Calculated properties

* VO(OH) (Pmn2_1, No. 31): r²SCAN+D4 magnetization M 0.50 μB per atom